Simulation summary

With r2SCAN+rVV10, we obtain for tungsten(110) on scheelite-structured barium tungstate (001) an equilibrium interfacial distance d<sub>0</sub> of 1.43 Å. With r2SCAN+rVV10, we obtain for silver indium selenide (110) grown on Ga<sub>4</sub>GeO<sub>8</sub>(001) an interface separation energy of 0.890 J/m², a minimum distance across the interface d<sub>min</sub> of 2.14 Å and an interfacial dipole energy of -0.623 eV. With r2SCAN+rVV10, we obtain for silver(111) on La-terminated X1 oxyorthosilicate-structured lanthanum oxyorthosilicate (010) (remark: this method failed a lab check: a work of adhesion's change between two substrates) a work of interfacial separation per unit area of 0.650 J/m², an effective work of adhesion min(W<sub>sep</sub>, 2γ_metal) of 0.651 J/m² and a wetting angle θ of 118 °. With r2SCAN+D4, we obtain for tetradymite-type Bi<sub>2</sub>TeSe<sub>2</sub> a heat of formation of -0.35 eV per atom. As measured, it has a formation enthalpy of -128 kJ/mol. With r2SCAN+rVV10, we obtain for Au(001) on KTaO3(110) (cubic perovskite structure) (remark: this method failed a lab check: a work of adhesion's change between two substrates) a work of interfacial separation per unit area of 0.650 J/m², an effective work of adhesion min(W<sub>sep</sub>, 2γ_metal) of 0.652 J/m² and a wetting angle θ of 122 °. With r2SCAN+rVV10, we obtain for bismuth selenide (0001) grown on krypton difluoride (211) an interface separation energy of 0.0889 J/m², a minimum distance across the interface d<sub>min</sub> of 2.94 Å and an interfacial dipole energy of -0.245 eV. Calculations on P4mm PbTiO3(100) on P4mm BaTiO3(100) with r2SCAN+rVV10 with HSE06 band edges yield a valence band discontinuity ΔE<sub>v</sub> (positive if higher in PbTiO<sub>3</sub>) of 0.867 eV and a conduction band discontinuity ΔE<sub>c</sub> (positive if higher in PbTiO<sub>3</sub>) of 0.440 eV. With r2SCAN+rVV10, we obtain for cesium lead chloride (100) grown on zinc gallium telluride (001) an interface separation energy of 0.553 J/m², a minimum distance across the interface d<sub>min</sub> of 2.29 Å and an interfacial dipole energy of -1.04 eV. Calculations on Pm-3m KMgF3(110) on I-42d AgAlS2(101) with r2SCAN+rVV10 with HSE06 band edges yield a valence band discontinuity ΔE<sub>v</sub> (positive if higher in KMgF<sub>3</sub>) of -5.07 eV and a conduction band discontinuity ΔE<sub>c</sub> (positive if higher in KMgF<sub>3</sub>) of 1.54 eV. With r2SCAN+rVV10, we obtain for Fm-3m YSb(100) on Fm-3m GeTe(100) (remark: this method failed a lab check: work of separation) an interface separation energy of 0.969 J/m². Calculations on Pt<sub>2</sub>Ge(10-10) grown on CuMnAs(100) with r2SCAN+rVV10 yield an interface separation energy of 2.71 J/m², a minimum distance across the interface d<sub>min</sub> of 2.43 Å and a ΔΦ (Pt<sub>2</sub>Ge relative to CuMnAs) of 0.790 eV. Calculations on P-3m1 TiS2(0001) on P3121 AlAsO4(0001) with r2SCAN+rVV10 yield an interface separation energy of 0.282 J/m², a minimum distance across the interface d<sub>min</sub> of 2.66 Å and an interfacial dipole energy of -0.415 eV. With r2SCAN+rVV10 with HSE06 band edges, we obtain for copper(100) on top of zinc germanium arsenide (100) (remark: this method failed a lab check: a barrier's change between two metals on one substrate) a Schottky barrier to the conduction band of 0.574 eV and a Schottky barrier to the valence band of 0.447 eV. With DFT (r2SCAN), we obtain for the tetragonal BaZnAsF (100) surface (P4/nmm) a γ<sub>surf</sub> of 0.64 J/m². With r2SCAN+rVV10, we obtain for terbium monotelluride (100) grown on copper(100), coincidence cell 4 an interface separation energy of 1.82 J/m², a minimum distance across the interface d<sub>min</sub> of 2.63 Å and a ΔΦ (TbTe relative to Cu) of -1.63 eV. With r2SCAN+rVV10 with HSE06 band edges, we obtain for an indium phosphide (110)/ferroelectric orthorhombic hafnium oxide (110) heterostructure a valence band discontinuity ΔE<sub>v</sub> (positive if higher in InP) of 2.63 eV and a conduction band discontinuity ΔE<sub>c</sub> (positive if higher in InP) of -2.03 eV.